Ba4SnP (P4/mmm), (101) surface, 13.7 Å film by r2SCAN meta-GGA => E_surf 0.36 J/m2
Ir₂Te₄Zn (I4₁/amd, no. 141) by DFT-LDA => calculated width of the largest electronic gap close to EF 0.320 eV, calculated highest occupied to lowest unoccupied eigenvalue gap 0.320 eV
Au₄Ca₅Pd(110) (P4/mmm, no. 123), 10.0 Å film by r2SCAN meta-GGA => electron work function 2.79 eV
C₈La (P6/mmm, no. 191) by MGGAC => density of states within about 0.2 eV of the Fermi energy 0.182 states/eV per atom
Au2AgZn (P4/mmm), neutral N interstitial, 32-atom cell, from the pure elements by SG4 (remark: doubtful: it includes the strain energy of another functional's geometry) => E_form 2.71 eV
BaGe₂IrRu(100) (I-4m2, no. 119), 8.5 Å film by r2SCAN meta-GGA => electron affinity 3.77 eV
BiSb3Se4Te2 (Cm), Cl substituting for Se (site 2 of 4), 1 in 12 by rVV10 => calculated width of the largest electronic gap close to EF 0.265 eV, calculated highest occupied to lowest unoccupied eigenvalue gap 0.000 eV
Fe₄Ge₂Y(100) (P4₂/mnm, no. 136), 3.6 Å film by HSE06 hybrid DFT => density of states within about 0.2 eV of the Fermi energy 0.372 states/eV per atom, near-EF spin polarization -19.66 %, maximum local spin moment 3.027 Bohr magnetons
S₃SeSnTa (P3m1, no. 156), Cl dopant on a S site (site 2 of 3), 1 in 12 by rev-vdW-DF2 (remark: doubtful: it includes the strain energy of another functional's geometry) => substitution energy -0.13 eV
B19 MoRh(001), 9.6 Å film by optB88-vdW (remark: doubtful: it includes the strain energy of another functional's geometry) => E_surf 2.42 J/m2
Au₃In₂Pd₄(001) (C2/m, no. 12), 8.3 Å film by GGA-PBEsol => calculated Eg 0.00 eV
Nb(10-10) (P6₃/mmc, no. 194), 4.7 Å film by GGA-PBEsol => electron work function 3.96 eV; vs measured: Nb (Im-3m): work function 4.2 eV